InS (space group #166) by r²SCAN+rVV10 => net magnetic moment μ 0.00 μB/atom